At the r2SCAN+rVV10 level, As4Sb4TeSe5 [P2/m, monoclinic] shows an energy of mixing from As2Sb2Te3 and As2Sb2Se3 in the R-3m structure of 15.22 meV/atom.